First-principles data

| Crystal | Symmetry | Case | Functional | Remark | Surface energy [J m-2] | measured |
|---|---|---|---|---|---|---|
| α-quartz SiO2 | - | (0001) surface, 7.3 Å thin film | Vashishta (force field) | - | 0.3 | SiO2 (quartz, P3121): mean surface energy = 0.78 J/m² (powder) |
| BaHgO2 | R-3m | (11-20) surface, 8.4 Å film | MACE-MPA-0+D3(BJ) (machine-learned potential) | - | 0.5 | - |
| Ni2La3B2N3 | I4/mmm | (100) surface, 7.4 Å thin film | PBE | doubtful: it includes the strain energy of another functional's geometry | 1.4 | - |
| Mg3Ru2 | P4132 | (001) surface, 3.5 Å film | LDA | doubtful: it includes the strain energy of another functional's geometry | 1.8 | - |
| TiIrSi2 | Pmc21 | (010) surface, 9.3 Å film | PBEsol | - | 1.8 | - |
| Li2GeO3 | Cmc2_1 | (100) surface, 4.8 Å thin film | PBE+D3 | doubtful: it includes the strain energy of another functional's geometry | 0.8 | - |
| NbTiC2 | R-3m | (11-20) surface, 4.6 Å thin film | rSCAN | doubtful: it includes the strain energy of another functional's geometry | 3.7 | - |
| WP2 | Cmc21 | (010) surface, 11.1 Å film | r2SCAN | - | 1.5 | - |